gaseous COI2, name: diiodooxocarbon / binary-encounter-Bethe (BEB) theory on G0W0 levels//ωB97X-D3(BJ) (remark: not checked against measurements) / electron-impact ionization rate coefficient (Maxwellian electrons, kT = 2 eV) 5.7e-16 m³/s / electron-impact ionization rate coefficient (Maxwellian electrons, kT = 3 eV) 4.3e-15 m³/s / electron-impact ionization rate coefficient (Maxwellian electrons, kT = 5 eV) 2.5e-14 m³/s / electron-impact ionization rate coefficient (Maxwellian electrons, kT = 10 eV) 1.1e-13 m³/s